Relaxed structures from a DFT study of these cases:
- an O vacancy with 2 Al in place of 2 Hf beside it near the interface of amorphous HfO2 on amorphous InGaZnO4
- an O vacancy near the interface of amorphous HfO2 on amorphous InGaZnO4

They can include metastable forms and reference structures, such as a clean host or a free molecule. Learned potentials proposed many of the starting structures, and made any amorphous part.

A periodic cell (Al2Ga20Hf38In20O159Zn20, charge +2), relaxed in r2SCAN:
259
Lattice="11 0 0 0 11 0 0 0 26.3517" pbc="T T T"
O 7.994 1.059 0.065
O 6.138 8.415 0.086
In 1.733 9.31 0.314
O 4.369 5.78 0.41
O 5.216 0.144 0.542
Ga 0.863 4.341 0.722
O 3.498 8.322 0.724
O 10.343 5.561 0.787
Zn 5.264 2.113 1.044
In 9.633 2.099 1.002
O 0.228 7.936 1.119
O 7.675 9.805 1.515
O 7.219 5.457 1.603
Zn 7.032 7.532 1.601
O 1.86 5.41 1.942
In 9.723 9.548 1.918
In 4.884 9.633 1.913
O 0.766 10.3 1.905
In 1.913 1.058 1.994
O 0.765 2.857 2
Zn 7.307 0.627 2.085
O 3.677 2.189 2.231
Ga 9.023 5.519 2.207
In 3.664 6.642 2.259
O 8.822 7.472 2.327
O 6.649 2.442 2.425
Ga 0.696 6.798 2.506
O 9.289 0.817 2.701
O 9.236 3.668 2.652
O 5.413 7.782 2.767
Zn 2.963 3.822 2.874
Zn 6.248 4.27 2.86
O 3.221 10.496 2.893
O 2.018 7.868 3.139
O 4.548 4.937 3.421
O 5.886 10.896 3.446
O 10.484 5.936 3.611
Ga 1.615 9.649 3.624
Zn 4.282 1.003 3.763
In 0.111 3.854 3.826
Zn 8.152 2.515 3.947
O 10.385 9.3 3.973
O 1.192 0.725 4.122
O 2.017 4.102 4.546
O 7.695 5.999 4.52
In 9.164 7.606 4.556
In 10.187 0.388 4.67
In 5.849 7.237 4.741
O 3.725 6.922 4.932
Ga 6.848 10.426 4.921
O 7.334 8.699 4.992
O 6.775 3.318 5.125
O 10.132 2.737 5.243
O 8.174 0.734 5.281
O 3.753 1.815 5.417
O 2.109 9.556 5.436
In 3.703 4.885 5.487
Ga 7.297 4.873 5.944
In 2.007 0.731 6.099
Zn 5.423 2.237 6.146
Ga 3.028 8.125 6.105
O 5.667 5.7 6.31
O 5.988 0.153 6.403
O 9.91 7.59 6.515
O 10.979 10.795 6.572
O 4.761 8.61 6.721
Zn 0.357 8.87 6.892
Ga 10.54 3.212 6.995
Ga 7.728 1.05 7.144
O 1.842 7.583 7.388
O 3.275 4.572 7.474
O 0.021 4.917 7.487
O 8.336 4.964 7.454
Ga 4.844 10.25 7.544
O 0.937 2.055 7.583
Ga 9.687 6.25 7.719
Zn 5.605 7.106 7.666
O 3.115 10.863 7.725
O 9.152 2.242 7.805
O 6.437 2.288 7.808
Zn 1.731 5.728 7.941
O 8.455 10.672 8.128
In 10.376 0.536 8.505
O 7.214 7.398 8.668
O 0.522 9.686 8.996
Zn 2.025 2.411 9.075
In 7.756 3.506 9.057
Ga 4.238 4.648 9.095
O 4.502 6.614 9.169
Ga 2.323 10.133 9.249
O 5.687 10.536 9.156
In 7.52 9.296 9.32
O 10.162 6.979 9.424
Zn 5.541 1.562 9.502
O 3.876 2.825 9.564
O 6.038 4.585 9.76
O 2.442 5.502 9.886
O 3.599 9.052 9.966
O 2.141 0.645 10.247
O 9.285 4.065 10.317
Ga 3.159 7.256 10.411
Ga 10.847 8.652 10.408
O 10.122 1.078 10.524
O 7.307 1.917 10.458
In 6.269 6.613 10.454
Ga 9.634 5.803 10.731
O 1.175 2.965 10.831
O 9.081 9.275 10.792
O 1.43 7.798 11.044
Ga 4.898 10.034 11.042
O 6.405 8.839 11.161
Ga 1.694 4.659 11.324
O 5 0.929 11.377
O 8.078 6.369 11.529
In 8.473 0.416 11.588
Zn 0.747 0.567 11.613
In 3.248 2.009 11.553
O 0.032 5.266 11.836
O 4.467 6.658 11.839
In 10.226 3.098 11.955
Zn 6.326 2.551 12.065
O 0.311 9.779 12.219
O 3.151 4.007 12.251
In 8.38 8.232 12.708
O 4.159 9.534 12.658
Ga 1.089 8.204 12.898
Ga 4.311 5.182 12.963
O 7.452 1.44 13.111
O 10.693 1.462 13.141
O 5.84 4.102 13.124
O 10.321 7.454 13.131
O 2.461 1.03 13.213
Zn 5.267 8.094 13.194
Zn 7.387 5.4 13.292
O 1.877 6.517 13.451
O 8.506 10.198 13.454
O 9.09 4.359 13.579
O 6.883 7.225 13.736
O 0.743 3.768 13.813
Zn 10.394 10.549 13.829
Hf 10.992 5.643 13.963
Zn 3.183 10.325 14.043
Hf 1.397 2.085 14.566
O 1.76 8.815 14.592
O 4.024 5.358 14.79
Hf 7.405 0.545 14.901
O 4.469 8.013 14.994
O 0.398 0.222 15.344
Hf 2.761 7.015 15.273
O 9.559 6.025 15.399
O 5.709 1.807 15.5
O 8.622 2.159 15.576
O 3.063 2.882 15.612
Hf 5.051 3.73 15.597
Hf 8.656 4.173 15.638
O 5.967 10.262 15.575
O 6.82 4.656 15.718
O 1.098 5.848 15.873
O 3.021 10.889 15.896
O 8.758 10.677 16.16
O 0.619 2.538 16.443
Hf 5.765 8.296 16.485
O 7.666 8.272 16.505
Hf 10.034 1.201 16.701
Hf 1.306 9.788 16.662
Hf 4.762 0.42 16.801
O 10.704 8.368 16.828
O 2.433 8.077 17.023
Hf 10.604 6.36 17.075
O 9.733 4.39 17.356
Hf 2.267 3.11 17.543
O 4.823 3.903 17.607
O 4.739 6.865 17.634
Hf 8.947 9.143 17.714
O 4.948 9.591 17.864
O 10.661 10.689 17.936
O 3.502 1.661 18.146
O 5.957 1.262 18.258
O 8.867 6.981 18.345
O 2.261 10.267 18.376
O 9.476 1.979 18.451
O 2.501 4.933 18.474
Al 4.29 5.403 18.615
Hf 3.42 8.467 18.79
O 8.07 10.605 18.868
O 1.202 2.279 19.04
O 10.944 5.849 19.063
O 7.809 7.681 19.076
Al 5.367 2.762 19.19
Hf 10.257 3.748 19.307
O 1.627 7.935 19.675
Hf 9.824 0.46 19.777
Hf 2.642 0.763 19.788
O 9.991 8.924 19.906
O 4.777 4.302 20.046
O 3.815 6.65 19.96
Hf 6.655 0.455 20.068
O 6.969 2.564 20.166
O 8.808 4.809 20.227
Hf 1.656 5.929 20.209
Hf 9.351 6.863 20.385
O 4.687 1.461 20.468
O 3.53 9.839 20.464
O 0.711 0.122 20.669
O 9.901 2.321 20.832
O 0.683 4.174 20.813
Hf 0.67 9.074 21.078
O 8.362 0.316 21.233
O 2.497 2.042 21.502
O 6.182 9.948 21.465
O 0.148 7.01 21.575
Hf 7.853 3.607 21.712
Hf 4.594 5.64 21.706
O 8.164 7.69 21.819
Hf 0.601 2.429 21.936
O 6.538 5.173 22.022
O 2.506 5.838 22.043
Hf 4.292 9.31 22.289
Hf 8.063 9.644 22.415
Hf 4.323 2.182 22.455
O 5.122 7.424 22.541
O 2.203 8.679 22.481
O 10.202 9.485 22.601
O 8.843 5.238 22.818
O 4.17 0.216 22.928
O 6.383 2.456 22.86
O 4.176 4.16 23.087
O 8.989 2.717 23.26
Hf 7.338 6.601 23.393
Hf 1.558 6.972 23.397
O 0.709 0.841 23.488
O 0.608 3.45 23.625
O 7.259 8.681 24.033
O 8.602 10.995 24.06
O 3.408 2.076 24.412
Hf 9.759 4.365 24.374
Hf 10.531 10.409 24.41
Hf 7.55 1.902 24.503
O 0.118 6.042 24.513
O 4.08 9.227 24.508
O 6.199 0.325 24.627
O 3.04 6.385 24.592
O 5.85 5.916 24.721
O 0.708 8.638 24.892
Hf 4.213 0.196 25.024
Hf 1.283 2.014 25.067
O 8.546 6.351 25.109
Hf 3.975 4.378 25.152
O 8.189 3.623 25.477
Hf 4.614 7.436 25.454
Hf 10.185 7.254 25.827
Hf 7.38 9.991 25.769
O 5.497 3.254 25.861
O 9.359 9.207 25.886
O 10.894 0.721 25.965
O 10.754 3.241 25.961
O 2.274 3.731 26.013
O 2.449 0.35 26.18
Zn 6.826 4.837 26.153

A periodic cell (Al2Ga20Hf38In20O159Zn20, charge +2), relaxed in r2SCAN:
259
Lattice="11 0 0 0 11 0 0 0 26.3517" pbc="T T T"
O 8.009 1.081 0.08
O 6.161 8.416 0.13
In 1.768 9.308 0.298
O 5.27 0.113 0.499
O 4.437 5.767 0.452
Ga 0.869 4.353 0.696
O 3.508 8.293 0.724
O 10.348 5.578 0.773
Zn 5.272 2.076 1.007
In 9.677 2.1 0.983
O 0.23 7.932 1.107
O 7.707 9.821 1.524
O 7.228 5.437 1.595
Zn 7.005 7.487 1.631
In 1.921 1.033 1.949
O 1.855 5.394 1.945
In 9.742 9.501 1.887
In 4.901 9.604 1.869
O 0.772 10.282 1.887
Zn 7.316 0.631 2.049
O 0.762 2.832 1.968
O 3.684 2.159 2.193
Ga 9.035 5.504 2.173
In 3.678 6.612 2.273
O 8.803 7.449 2.319
O 6.643 2.424 2.406
Ga 0.695 6.792 2.494
O 9.242 3.667 2.628
O 9.269 0.864 2.72
Zn 2.959 3.793 2.828
Zn 6.25 4.251 2.83
O 5.406 7.768 2.811
O 3.241 10.467 2.859
O 2.022 7.851 3.13
O 4.549 4.861 3.421
O 5.9 10.882 3.396
O 10.48 5.923 3.599
Ga 1.648 9.636 3.604
Zn 4.285 0.978 3.72
In 0.104 3.833 3.792
Zn 8.174 2.467 3.908
O 10.348 9.252 3.949
O 1.215 0.631 4.109
O 2.007 4.011 4.516
O 7.639 5.947 4.518
In 9.125 7.557 4.533
In 10.182 0.338 4.629
In 5.804 7.183 4.802
O 3.69 6.799 4.896
Ga 6.835 10.349 4.862
O 7.308 8.627 5.001
O 6.79 3.223 5.11
O 10.147 2.643 5.18
O 8.16 0.621 5.286
O 3.747 1.759 5.391
O 2.112 9.46 5.432
In 3.681 4.766 5.481
Ga 7.253 4.798 5.914
In 2.027 0.632 6.092
Zn 5.44 2.116 6.089
Ga 2.979 7.98 6.076
O 5.927 0.002 6.352
O 5.625 5.595 6.351
O 9.883 7.481 6.494
O 10.95 10.705 6.508
O 4.716 8.414 6.749
Zn 0.353 8.77 6.782
Ga 10.588 3.048 6.93
Ga 7.683 0.865 7.124
O 1.776 7.405 7.312
O 8.355 4.854 7.385
O 3.255 4.452 7.482
O 0.047 4.742 7.465
Ga 4.804 10.09 7.508
O 0.965 1.921 7.557
Ga 9.745 6.077 7.628
O 9.162 2.109 7.744
O 3.093 10.742 7.738
O 6.415 2.125 7.764
Zn 5.466 6.923 7.809
Zn 1.732 5.6 8.041
O 8.394 10.522 8.153
In 10.348 0.356 8.439
O 7.05 7.226 8.832
O 0.483 9.497 8.834
In 7.844 3.377 8.897
Ga 4.353 4.43 8.988
Zn 1.954 2.278 9.124
O 5.666 10.362 9.112
O 4.39 6.317 9.327
Ga 2.247 10.004 9.255
O 10.066 6.702 9.397
In 7.459 9.126 9.371
Zn 5.478 1.413 9.464
O 3.867 2.703 9.542
O 6.135 4.42 9.585
O 3.536 8.869 9.886
O 2.062 5.594 10.013
Ga 10.733 8.362 10.113
O 2.054 0.489 10.279
O 7.184 1.862 10.314
O 10.09 0.969 10.39
Ga 2.994 7.159 10.517
In 6.172 6.376 10.637
O 8.802 3.981 10.728
O 9.138 9.127 10.7
O 1.237 2.82 10.873
Ga 9.451 5.707 10.854
Ga 4.783 9.896 10.953
O 1.264 8.019 11.078
O 4.906 0.728 11.25
O 6.29 8.756 11.254
In 8.382 0.581 11.409
Ga 1.532 4.535 11.421
In 3.26 1.949 11.55
Zn 0.598 0.67 11.61
Zn 6.854 3.281 11.655
O 8.047 6.546 11.672
O 10.86 5.197 11.938
O 4.28 6.818 11.935
O 3.142 3.993 12.246
O 6.002 4.82 12.369
In 9.816 3.248 12.605
O 3.996 9.521 12.626
O 0.218 10.018 12.596
In 8.399 8.453 12.672
Ga 4.265 5.228 12.914
Ga 0.923 8.347 12.941
O 7.871 2.134 12.951
O 8.13 10.515 13.133
O 10.744 1.546 13.245
Zn 5.296 8.236 13.151
O 2.582 1.114 13.312
O 10.224 7.567 13.319
O 1.781 6.638 13.377
Zn 7.333 5.749 13.586
O 0.687 3.844 13.897
O 9.058 4.724 13.9
O 6.941 7.675 13.995
Zn 3.089 10.368 14.03
Zn 10.226 10.729 14.037
Hf 10.944 5.769 14.114
Hf 1.47 2.17 14.618
Hf 7.474 1.043 14.699
O 4.066 5.407 14.74
O 1.742 8.841 14.666
O 4.533 8.124 14.982
O 6.691 4.696 15.136
Hf 2.799 7.073 15.148
O 0.581 0.307 15.444
O 5.721 2.067 15.412
O 6.205 10.572 15.492
O 8.968 10.964 15.539
O 3.116 2.972 15.661
O 8.605 2.461 15.763
O 1.318 5.801 15.756
O 9.759 6.13 15.792
Hf 5.003 3.908 15.88
O 3.107 10.835 15.879
Hf 8.526 4.506 16.073
Hf 5.954 8.7 16.249
O 0.716 2.55 16.509
Hf 4.793 0.617 16.729
Hf 10.088 1.29 16.677
Hf 1.351 9.732 16.698
O 7.745 8.054 16.893
O 2.603 7.923 17.021
O 10.863 8.191 17.167
Hf 0.133 6.145 17.314
O 10.057 4.369 17.492
O 7.326 5.119 17.544
Hf 2.35 3.135 17.641
O 4.967 9.803 17.691
O 4.576 3.739 17.82
O 5.423 7.359 17.846
O 10.608 10.64 17.821
Al 7.078 6.752 18.041
O 3.432 1.467 18.096
Hf 9.184 8.907 18.134
O 6.008 1.377 18.185
O 1.731 4.932 18.367
O 2.277 10.122 18.388
O 9.556 1.94 18.482
O 8.097 10.521 18.695
Hf 3.615 8.348 18.768
O 1.261 2.24 19.117
O 8.313 7.256 19.201
Al 5.317 2.752 19.27
Hf 10.493 3.641 19.35
O 10.771 6.08 19.355
O 1.696 7.93 19.696
Hf 9.938 0.403 19.781
Hf 2.747 0.604 19.789
Hf 6.689 0.398 19.935
O 3.799 6.548 19.941
O 10.034 9.148 19.985
O 6.963 2.48 20.184
O 8.875 4.551 20.225
Hf 1.707 5.96 20.247
O 4.733 1.242 20.378
O 3.671 9.703 20.415
O 4.618 3.769 20.631
O 0.829 0.053 20.672
Hf 9.382 6.445 20.832
O 10.062 2.185 20.863
O 0.74 4.185 20.921
O 8.386 0.284 21.115
Hf 0.748 9.041 21.116
O 6.255 9.921 21.415
O 2.557 1.928 21.473
Hf 4.587 5.584 21.617
Hf 7.801 3.558 21.678
O 0.228 7.032 21.729
O 6.615 5.231 21.936
O 8.203 7.758 21.868
Hf 0.712 2.366 21.954
O 2.562 5.859 22.093
Hf 4.371 2.308 22.305
Hf 4.399 9.31 22.282
Hf 8.108 9.702 22.409
O 2.28 8.706 22.507
O 5.205 7.395 22.584
O 10.236 9.523 22.632
O 8.965 5.362 22.674
O 4.253 0.238 22.866
O 6.394 2.475 22.888
O 8.964 2.792 23.225
O 4.225 4.223 23.168
Hf 7.277 6.683 23.376
Hf 1.631 7.001 23.441
O 0.751 0.831 23.51
O 0.629 3.434 23.63
O 7.231 8.742 24.037
O 8.63 0.054 24.056
Hf 9.793 4.389 24.318
O 3.406 2.105 24.357
Hf 10.546 10.431 24.425
Hf 7.546 1.952 24.513
O 0.171 6.037 24.529
O 4.136 9.242 24.514
O 6.232 0.358 24.614
O 3.068 6.378 24.672
O 5.886 5.924 24.756
Hf 4.239 0.244 24.932
O 0.726 8.646 24.898
O 8.577 6.368 25.022
Hf 1.324 2.04 25.067
Hf 4.016 4.369 25.17
O 8.234 3.673 25.454
Hf 4.639 7.441 25.456
O 5.563 3.209 25.827
Hf 10.199 7.259 25.795
Hf 7.365 10.015 25.764
O 10.761 3.285 25.928
O 9.36 9.217 25.878
O 10.922 0.756 25.991
O 2.308 3.721 26.042
Zn 6.844 4.837 26.144
O 2.487 0.342 26.154

A periodic cell (Al2Ga20Hf38In20O159Zn20, charge +3, net moment 1 μB), relaxed in r2SCAN:
259
Lattice="11 0 0 0 11 0 0 0 26.3517" pbc="T T T"
O 7.999 1.053 0.08
O 6.149 8.416 0.086
In 1.739 9.312 0.312
O 4.376 5.781 0.406
O 5.226 0.146 0.544
Ga 0.873 4.343 0.72
O 3.505 8.326 0.721
O 10.35 5.561 0.78
Zn 5.261 2.116 1.036
In 9.648 2.099 1.002
O 0.234 7.935 1.119
O 7.676 9.804 1.523
O 7.229 5.465 1.59
Zn 7.039 7.538 1.601
O 1.865 5.41 1.945
In 9.734 9.543 1.917
In 4.884 9.634 1.912
O 0.776 10.299 1.908
In 1.919 1.058 1.995
O 0.767 2.856 2
Zn 7.307 0.631 2.072
O 3.682 2.193 2.231
Ga 9.033 5.516 2.199
In 3.668 6.643 2.25
O 8.823 7.472 2.329
O 6.645 2.441 2.434
Ga 0.704 6.8 2.509
O 9.284 0.812 2.699
O 9.235 3.667 2.65
Zn 6.245 4.279 2.819
O 5.417 7.781 2.765
Zn 2.965 3.827 2.869
O 3.23 10.5 2.901
O 2.027 7.869 3.141
O 4.559 4.937 3.42
O 5.901 10.901 3.439
O 10.486 5.936 3.607
Ga 1.627 9.65 3.626
Zn 4.294 1.01 3.761
In 0.112 3.851 3.824
Zn 8.15 2.52 3.953
O 10.38 9.291 3.976
O 1.19 0.716 4.125
O 2.019 4.095 4.545
O 7.694 5.984 4.523
In 9.16 7.597 4.561
In 10.184 0.378 4.668
In 5.846 7.218 4.736
O 3.723 6.909 4.938
Ga 6.849 10.412 4.919
O 7.325 8.683 5
O 10.128 2.734 5.241
O 6.791 3.288 5.167
O 8.174 0.714 5.288
O 3.753 1.809 5.42
O 2.109 9.549 5.443
In 3.706 4.87 5.485
Ga 7.297 4.864 5.949
In 2.008 0.723 6.099
Ga 3.022 8.111 6.106
Zn 5.418 2.224 6.155
O 5.665 5.686 6.316
O 5.984 0.132 6.408
O 9.898 7.577 6.528
O 10.974 10.784 6.574
O 4.749 8.591 6.739
Zn 0.348 8.859 6.881
Ga 10.533 3.201 6.993
Ga 7.718 1.032 7.141
O 1.833 7.573 7.392
O 3.269 4.555 7.473
O 0.008 4.902 7.511
O 8.319 4.968 7.474
Ga 4.838 10.233 7.547
O 0.925 2.043 7.585
Ga 9.683 6.24 7.737
Zn 5.589 7.085 7.673
O 3.116 10.864 7.738
O 9.136 2.236 7.803
O 6.417 2.254 7.832
Zn 1.726 5.713 7.926
O 8.439 10.661 8.142
In 10.361 0.525 8.498
O 7.182 7.384 8.71
In 7.75 3.494 9.048
O 0.495 9.675 9.003
Zn 2.008 2.393 9.079
Ga 4.221 4.626 9.095
O 4.492 6.59 9.184
Ga 2.296 10.122 9.24
O 5.692 10.493 9.174
In 7.514 9.275 9.331
Zn 5.528 1.553 9.512
O 10.117 6.979 9.456
O 3.86 2.806 9.573
O 6.02 4.55 9.772
O 2.426 5.488 9.882
O 3.575 9.036 9.954
O 2.128 0.627 10.255
O 9.23 4.066 10.363
Ga 3.136 7.239 10.4
Ga 10.824 8.645 10.419
O 10.094 1.075 10.516
O 7.279 1.91 10.464
In 6.252 6.562 10.469
O 1.156 2.948 10.835
Ga 9.595 5.803 10.768
O 9.037 9.274 10.812
O 1.418 7.791 11.043
Ga 4.86 10.025 10.999
Ga 1.671 4.645 11.314
O 6.331 8.797 11.258
O 4.975 0.894 11.359
In 8.456 0.418 11.592
Zn 0.717 0.565 11.593
In 3.234 2.002 11.557
O 8.043 6.379 11.589
O 0.018 5.261 11.842
O 4.457 6.673 11.857
In 10.208 3.102 11.98
Zn 6.362 2.612 12.06
O 3.13 4.004 12.249
O 0.284 9.77 12.202
O 4.114 9.544 12.648
In 8.391 8.237 12.741
Ga 1.087 8.204 12.891
Ga 4.271 5.191 12.97
O 7.448 1.46 13.108
O 10.704 1.454 13.134
O 5.82 4.131 13.109
O 10.319 7.451 13.13
Zn 5.294 8.146 13.12
O 2.476 1.019 13.228
Zn 7.353 5.419 13.371
O 1.878 6.518 13.452
O 8.499 10.209 13.46
O 9.083 4.37 13.588
O 0.73 3.763 13.822
O 6.857 7.28 13.806
Zn 10.395 10.552 13.83
Hf 10.996 5.643 13.97
Zn 3.162 10.33 14.061
Hf 1.402 2.085 14.574
O 1.759 8.827 14.575
O 4.021 5.37 14.798
Hf 7.405 0.559 14.901
O 4.473 8.046 14.891
O 0.397 0.226 15.344
Hf 2.764 7.021 15.27
O 9.559 6.034 15.399
O 5.717 1.815 15.507
O 5.961 10.268 15.538
O 8.628 2.168 15.574
O 3.066 2.894 15.606
Hf 5.052 3.734 15.598
Hf 8.664 4.178 15.643
O 6.825 4.683 15.65
O 1.101 5.866 15.868
O 3.018 10.905 15.898
O 8.75 10.685 16.167
O 0.624 2.536 16.444
Hf 5.771 8.294 16.421
O 7.667 8.274 16.503
Hf 10.033 1.206 16.706
Hf 1.302 9.8 16.67
Hf 4.771 0.419 16.806
O 10.709 8.377 16.828
O 2.452 8.101 16.999
Hf 10.605 6.37 17.079
O 9.741 4.397 17.357
Hf 2.271 3.111 17.544
O 4.86 3.907 17.597
O 4.731 6.855 17.553
Hf 8.954 9.151 17.728
O 4.964 9.575 17.821
O 10.666 10.693 17.936
O 3.517 1.671 18.141
O 5.966 1.254 18.26
O 8.874 6.985 18.343
O 2.276 10.278 18.372
O 9.487 1.987 18.455
O 2.519 4.936 18.458
Al 4.308 5.412 18.588
Hf 3.437 8.48 18.779
O 8.084 10.614 18.876
O 1.214 2.28 19.04
O 10.958 5.856 19.058
O 7.818 7.692 19.065
Al 5.383 2.767 19.189
Hf 10.268 3.757 19.31
O 1.645 7.942 19.66
Hf 9.838 0.471 19.786
Hf 2.659 0.771 19.791
O 3.849 6.665 19.925
O 10.002 8.924 19.897
O 4.792 4.314 20.029
Hf 6.67 0.465 20.077
O 6.983 2.57 20.163
O 8.821 4.816 20.226
Hf 1.675 5.936 20.193
Hf 9.363 6.867 20.387
O 3.562 9.844 20.447
O 4.7 1.472 20.467
O 0.727 0.123 20.663
O 9.916 2.332 20.835
O 0.702 4.183 20.806
Hf 0.68 9.076 21.073
O 8.379 0.326 21.239
O 2.51 2.046 21.502
O 6.199 9.957 21.469
O 0.162 7.014 21.566
Hf 7.869 3.61 21.713
Hf 4.613 5.644 21.69
O 8.176 7.696 21.816
Hf 0.617 2.442 21.939
O 6.552 5.173 22.019
O 2.529 5.858 22.023
Hf 4.307 9.312 22.284
Hf 8.076 9.65 22.417
Hf 4.336 2.187 22.456
O 5.14 7.429 22.526
O 2.216 8.686 22.47
O 10.214 9.492 22.596
O 8.856 5.24 22.816
O 4.179 0.218 22.926
O 6.398 2.457 22.861
O 4.188 4.167 23.076
O 9.002 2.721 23.264
Hf 7.349 6.603 23.388
Hf 1.573 6.976 23.389
O 0.718 0.85 23.488
O 0.625 3.46 23.626
O 7.272 8.684 24.032
O 8.612 10.999 24.066
O 3.423 2.082 24.412
Hf 9.772 4.369 24.376
Hf 10.544 10.415 24.408
Hf 7.56 1.905 24.503
O 0.13 6.049 24.506
O 4.095 9.227 24.503
O 6.209 0.327 24.628
O 3.052 6.386 24.583
O 5.859 5.921 24.715
O 0.718 8.643 24.888
Hf 4.222 0.195 25.021
Hf 1.297 2.017 25.068
Hf 3.985 4.379 25.144
O 8.556 6.35 25.106
O 8.205 3.619 25.485
Hf 4.622 7.436 25.452
Hf 10.196 7.256 25.821
Hf 7.388 9.989 25.762
O 5.51 3.258 25.859
O 9.368 9.21 25.893
O 10.905 0.722 25.967
O 10.767 3.241 25.959
O 2.287 3.734 26.015
Zn 6.841 4.844 26.137
O 2.46 0.352 26.179
